compound & symmetry & system & functional & remark & ²⁹Si isotropic hyperfine coupling constant [MHz] & anisotropic ²⁹Si hyperfine constant b (A∥ = a + 2b) [MHz] \\
\hline
4H-SiC & No. 186 & pair made of a substitutional As impurity at the Si site and a substitutional Sc impurity at the Si site, 4H polytype, charge +1, spin 1/2, on the hexagonal site of Si and the quasi-cubic site of Si, about Cs symmetry, nucleus: Si with 4 C at 1.87 to 1.89 Å, 4.5 Å from the atom with the most spin, mean of 2 alike & DD-PBE0 on HSE06 geometries & the isotropic part lacks core polarization & -5.45 & -2.58 \\
diamond cubic Si & Fd-3m & Au on Si's site next to S on Si's site, charge 0, spin 1/2, about Cs symmetry, nucleus: Si with 4 Si at 2.32 to 2.36 Å, 3.83 Å from the atom with the most spin, mean of 2 alike & DD-PBE0 on HSE06 geometries & the isotropic part lacks core polarization & -19.5 & -2.48 \\
low quartz (SiO$_{2}$) & - & pair made of a substitutional N impurity at the O site and Na in an interstitial position, charge +1, spin 1/2, about C1 symmetry, nucleus: Si with 3 O at 1.59 to 1.63 Å and 1 N at 1.72 Å, 1.72 Å from the atom with the most spin & DD-PBE0 on HSE06 geometries & the isotropic part lacks core polarization & 40.6 & 0.45 \\
sinoite (Si$_{2}$N$_{2}$O) & - & substitutional Mn impurity at the Si site, charge -1, spin 2, about C1 symmetry, nucleus: Si with 1 O at 1.62 Å and 3 N at 1.68 to 1.74 Å, 3.01 Å from the atom with the most spin & PBEsol on HSE06 geometries & the isotropic part lacks core polarization & -8.92 & -0.74 \\
hafnon (HfSiO$_{4}$) & - & pair made of a substitutional Al impurity at the Si site and a missing O atom, charge 0, spin 1/2, about Cs symmetry, nucleus: Si with 4 O at 1.63 to 1.65 Å, 5.46 Å from the atom with the most spin & HSE06 & the isotropic part lacks core polarization & -17.6 & -0.70 \\
zinc-blende SiGe & - & substitutional Zn impurity at the Si site, an ordered alloy, charge -1, spin 1/2, about Cs symmetry, nucleus: Si with 4 Ge at 2.40 to 2.41 Å, 6.08 Å from the atom with the most spin & DD-PBE0 on HSE06 geometries & probably depends on the cell's size; the isotropic part lacks core polarization & -6.29 & -3.35 \\
zircon (ZrSiO$_{4}$) & - & pair made of a substitutional La impurity at the Zr site and a missing O atom, charge +2, spin 1/2, about C1 symmetry, nucleus: Si with 4 O at 1.60 to 1.65 Å, 1.65 Å from the atom with the most spin & PBEsol on HSE06 geometries & the defect's images may have set the spin's place; the isotropic part lacks core polarization & 19.6 & -0.66 \\
β-Si$_{3}$N$_{4}$ & No. 176 & pair made of a substitutional C impurity at the Si site and a substitutional Mg impurity at the Si site, charge -1, spin 1/2, about C1 symmetry, nucleus: Si with 4 N at 1.68 to 1.75 Å, 3.24 Å from the atom with the most spin & HSE06 & the isotropic part lacks core polarization & 11.4 & -0.67 \\